First-principles data

Crystal	System	Functional	Remark	Segregation energy from a substitutional site in bulk Ru (negative if bound) [eV]
W at the (21-31) twin boundary in hcp Ru	substituting for Ru 1.6 Å from the boundary plane, one solute atom per 0.93 nm²	r2SCAN	this method missed its lab check	-0.07